Calculated properties

compound & symmetry & case & functional & max. displacement of host atoms [Å] \\
\hline
K2AgCoH6 & P-3m1, #164 & neutral native potassium interstitial (K(i)), 30-atom cell & r2SCAN & 1.154 \\
Sc8Ta & I4/mmm, #139 & neutral hydrogen interstitial (H(i)), 27-atom cell & r2SCAN & 0.014 \\
KMo6S8 & R-3 & neutral H interstitial, 30-atom cell & r2SCAN & 0.031 \\
ZrSnS2Te2 & P-3m1, #164 & neutral hydrogen interstitial (H(i)), 24-atom cell & r²SCAN+D3(BJ) & 0.318 \\